* Ni8GeSi7 (space group P-1), (01-1) surface, ending in Si over Ni, Si and Ni: r2SCAN shift of the outer Si atoms toward the vacuum, relative to the slab midplane -0.24 Å
* intermetallic MnIr5 (space group P2/m), (001) surface plane, 2 Ir termination above MnIr: r2SCAN work function φ 5.3 eV
* cesium oxide (Cs2O2) (space group Immm), H in an interstitial position: r²SCAN+rVV10 with HSE06 band edges (remark: further charges may be stable) ZPL energy for electron capture by the 0 charge state 2.14 eV, reorganization energy for electron capture by the q = 0 defect 0.86 eV, mean energy of the phonons coupled to electron capture by a center of charge 0 86 meV, classical barrier for nonradiative electron capture in the 0 charge state 0.48 eV, luminescence peak if a centre of charge 0 captures an electron radiatively 1.28 eV, photoluminescence linewidth at 300 K for recombination of a conduction-band electron with the defect in charge state 0 0.66 eV
* thallium copper tantalum sulfide (Tl3Cu3Ta2S8) (space group C2), vacancy on the Cu sublattice, on the 4c site with fractional coordinates (0.13, 0.25, 0.68): r²SCAN+rVV10 with HSE06 band edges charge-state transition level (-/0) referenced to the VBM 0.07 eV, charge-state transition level (-/0) under the CBM 2.55 eV
* barium calcium copper nitride (BaCa4Cu2N4) (space group P4/ncc), (100) surface plane, half a plane of Ba termination above CaN, from the bulk band edges: HSE06 IP 2.3 eV
* WxHf1−xS2 (x = 0.641) (space group R3m), statistically disordered mixed crystal: r²SCAN+rVV10 (remark: The semilocal gap was 0.06 eV narrower at other k-points than at the end members' valleys, so the gap is too wide by about that) enthalpy of formation -1.1 eV/atom
* C2H20CuLi2N6O22P6 (space group P-1), (001) surface plane, H (out of LiH) termination above HN (out of HNO), H (out of CH), N, C (out of CH), O (out of HNO), H, Li (out of LiH) and HN, from the bulk band edges: HSE06 electron affinity χ 3.4 eV
* ordered GaSb0.75As0.25 (space group I-42m), (101) surface plane, half a plane of Sb termination above Ga: r²SCAN+rVV10 half the trace of the surface stress tensor (tensile positive) 1.5 N/m
* barium zirconium oxide (Ba6ZrO8) (space group Fm-3m), (111) surface plane, half a plane of Ba termination above O: r2SCAN half the trace of the surface stress tensor (tensile positive) 0.2 N/m
* Sr8Bi4OF2 (space group I4/mmm), (101) surface plane, half a plane of SrO termination above Sr, from the bulk band edges: HSE06 electron affinity χ 1.4 eV
* cesium silver oxide (CsAgO) (space group I4/mmm), Sm substituting for Ag: r²SCAN+rVV10 with HSE06 band edges (remark: further charges may be stable) ZPL energy for electron capture by the +2 charge state 1.42 eV, reorganization energy for electron capture by the q = +2 defect 0.62 eV, mean energy of the phonons coupled to electron capture by a center of charge +2 23 meV, classical barrier for nonradiative electron capture in the +2 charge state 0.26 eV, luminescence peak if a centre of charge +2 captures an electron radiatively 0.80 eV, photoluminescence linewidth at 300 K for recombination of a conduction-band electron with the defect in charge state +2 0.44 eV
* LaBiOS2 (space group P4/nmm): r²SCAN+rVV10 out-of-plane distance between a layer's outermost nuclei 10.78 Å, relaxation strain of the exfoliated layer -0.2 %, interlayer d-spacing of the bulk 13.98 Å, minimum interlayer atom–atom distance 3.36 Å
* zinc vanadium oxide (ZnVO3) (space group P-1), (010) surface plane, O termination above VO, from the bulk band edges: r2SCAN IP 5.1 eV
* ordered Mg0.5Cd0.5Te (space group Pmc2_1), (100) surface plane, MgTe termination above CdTe, from the bulk band edges: HSE06 electron affinity χ 3.6 eV
* beta1-Cu3Al (space group Fm-3m), (100) surface plane, 2 Cu termination above CuAl: r2SCAN work function φ 4.3 eV
* monoclinic HfO2 (space group P2_1/c), defect pair of N substituting for O and F in an interstitial position: HSE06 (remark: N_O–F_i(0) can rearrange into a lower defect; N_O–F_i can rearrange into a lower defect) metastable charge-state transition level (-/0) referenced to the VBM 2.83 eV, metastable charge-state transition level (-/0) under the CBM 2.86 eV
* rutile SnO2 (space group P42/mnm), F on O's site: HSE06 magnetic moment (q = +1) 0 μB
* γ-Y2Si2O7, vacancy on the O sublattice, 2a position with (x, y, z) = (0, 0, 0): DD-RSH-CAM (remark: further charges may be stable) charge-state transition level (0/2+) referenced to the VBM 5.41 eV, charge-state transition level (0/2+) under the CBM 3.33 eV
* magnesium indium aluminum telluride (MgInAlTe4) (space group I-4), vacancy on the In sublattice: r²SCAN+rVV10 with HSE06 band edges (remark: further charges may be stable) charge-state transition level (3-/2-) referenced to the VBM 1.80 eV, charge-state transition level (3-/2-) under the CBM 0.38 eV
* yttrium cobalt boride (Y2CoB10) (space group Pbam), (010) surface plane, B termination above B and Y: r2SCAN shift of the outer B atoms toward the vacuum, relative to the slab midplane -0.05 Å
* neodymium rhenium oxide (Nd3ReO7) (space group Cmcm), (110) surface plane, 2 O termination above O, from the bulk band edges: r2SCAN (remark: 4f levels left out) IP 4.1 eV
* Y2C electride, dilute O substituting for C: r²SCAN+rVV10 dissolution enthalpy under solute-saturated conditions 0.34 eV, volume change of the host lattice -8.7 Å³ per solute atom
* CaSe2O5 (space group Pbca), C substituting for O, on the 8c site with fractional coordinates (0.21, 0.21, 0.01): DD-RSH-CAM (remark: further charges may be stable) charge-state transition level (0/+) referenced to the VBM 2.86 eV, charge-state transition level (0/+) under the CBM 3.72 eV, charge-state transition level (-/0) referenced to the VBM 3.94 eV, charge-state transition level (-/0) under the CBM 2.65 eV, charge-state transition level (2-/-) referenced to the VBM 4.56 eV, charge-state transition level (2-/-) under the CBM 2.03 eV
* zirconium tungsten nitride (Zr3WN6) (space group Cmc2_1), (130) surface plane, N termination above Zr and N: r2SCAN shift of the outer N atoms toward the vacuum, relative to the slab midplane -0.29 Å
* L12 LuAl3 (space group Pm-3m), neutral vacancy on the Lu sublattice, Lu-rich: r2SCAN E_f (unrelaxed) 2.87 eV
* BaPd2Se4 (space group P21/m), (201) surface, ending in Se (out of BaPdSe) over 3 Se, BaPd (out of BaPdSe) and 2 Pd: r²SCAN+rVV10 offset of occupied surface levels above the VB edge 0.37 eV, half the trace of the surface stress tensor (tensile positive) 0.2 N/m
* CaZn7O8 (space group P3m1), (10-10) surface, ending in Zn2O over O, from the bulk band edges: HSE06 IP 7.3 eV
* CdSb-type ZnSb, (100) surface plane, Sb termination above Zn, from the bulk band edges: r2SCAN electron affinity χ 4.2 eV
* ordered zinc-blende In0.5Ga0.5As, interstitial Fe diffusion, 2+ charge state, unpaired electrons: 4: r2SCAN (remark: The search reached its limit of time before it had tried every likely hop, so a lower path is likelier than usual) migration barrier in the (0 0 1) plane 0.47 eV, 3D migration energy Em (upper bound) 0.69 eV
* Ho2SbO2 (space group I4/mmm), (103) surface plane, O termination above Ho2Sb: r2SCAN half the trace of the surface stress tensor (tensile positive) 2.1 N/m
* copper nickel chromium oxide (CuNiCr2O8) (space group C2/m), (110) surface plane, O termination above Cr and 3 O, from the bulk band edges: r²SCAN+U electron affinity χ 7.7 eV
* AgAs3O8 (space group C2/m), (001) surface plane, half a plane of Ag termination above O, from the bulk band edges: HSE06 IP 6.8 eV